When In on Hf's site in HfZrO4 (P-1) (an ordered alloy) is calculated with r2SCAN (remark: this charge state isn't settled), the distance from the In atom to its nearest neighbour, O (charge +3) is 2.07 Å and the displacement of the In atom from the lattice site (charge +3) is 0.24 Å.